First-principles data

formula & symmetry & system & method & result & expt. \\
\hline
PtNi$_{7}$Si$_{8}$ & Cm & +3% uniaxial strain parallel to [010] & PBE & density of electronic states g(E) within roughly 0.4 eV on either side of the Fermi level 0.296 states/eV per atom; σ$_{uniaxial}$ (tensile > 0) 2.625 GPa & - \\
TiVO$_{4}$ & I$\bar{4}$m2 & under an applied pressure of 16 GPa & PBEsol & net spin moment 0.1 μB per atom & - \\
Ga$_{3}$AlP$_{4}$ & Amm2 & under an applied pressure of 6 GPa & LDA & directional harmonic mean hole mass ⟨1/m$_{h}$*⟩⁻¹ 0.251 mₑ & - \\
LaLuAl$_{2}$O$_{6}$ & P4/mmm & under an applied pressure of 4.5 GPa & PBE & a 3.715 angstrom; cell parameter along the c axis 7.422 angstrom; crystallographic density D$_{x}$ 7.521 g/cc; mean NN distance 1.996 angstrom; shortest bond length from Lu to its first coordination sphere 2.575 angstrom; first-shell Lu bond distance (max.) 2.627 angstrom & - \\
HfTi$_{2}$VO$_{8}$ & Imm2 & - & PBEsol & mean atomic volume 11 Å³ per atom & - \\
HfTi7Si8 & Cm & - & PET-OMat-S (machine-learned potential) & modulus of rigidity (Hill average) 91.94 GPa; isotropic Young's modulus in the Voigt–Reuss–Hill (VRH) scheme 227.8 GPa; Poisson's ratio (Hill) 0.239; polycrystalline longitudinal elastic wave velocity v$_{l}$ 7.304 km/s; transverse wave speed c$_{T}$ in a polycrystalline solid 4.279 km/s; Debye temperature Θ$_{D}$ from the average sound velocity 569.5 K & - \\
Bi$_{4}$O$_{4}$Cl$_{3}$Br & Amm2 & - & PBE+D3(BJ) & first-shell Cl bond distance (max.) 3.916 angstrom & - \\
bismuthyl iodide (BiOI) & - & ultrathin sheet, uniaxial ε = +1% along the shortest lattice translation & PBE0@PBE & calculated energy band gap 3.1 eV & - \\
HfZr$_{2}$N$_{3}$ & C2/m & - & PET-OMAD-S (machine-learned potential) & energy relative to the C2/m ordering with 44% unlike pairs 0.549 meV per atom & - \\
Zn$_{5}$S$_{4}$Se & R3m & - & PBEsol & a 3.825 angstrom; cell parameter along the c axis 46.98 angstrom; crystallographic density D$_{x}$ 4.469 g/cc; mean NN distance 2.330 angstrom; shortest bond length from S to its first coordination sphere 2.315 angstrom; first-shell S bond distance (max.) 2.335 angstrom & - \\
SiO2 & I4/mmm & at 3 GPa & HSE06@PBE & calculated energy band gap 7.2 eV & SiO2 (phase not stated) at ambient pressure: band gap = 9.0 eV (300 K) \\
TaRuCoAl & P4mm & - & PET-OMat-S (machine-learned potential) & bulk modulus 200 GPa & - \\